Simulation summary

gas-phase abstraction from Nb(CH3)3Cl2 by CH3 to form Nb(CH3)3Cl and CH3Cl by transition-state theory with Eckart tunneling on ωB97M-V//ωB97X-D3(BJ) (remark: not checked against measurements) → log10 of the rate constant in cm³ molecule⁻¹ s⁻¹ (100 °C, high-pressure limit) -22.1, log10 of the rate constant in cm³ molecule⁻¹ s⁻¹ (200 °C, high-pressure limit) -20.0, log10 of the rate constant in cm³ molecule⁻¹ s⁻¹ (300 °C, high-pressure limit) -18.7, log10 of the rate constant in cm³ molecule⁻¹ s⁻¹ (400 °C, high-pressure limit) -17.7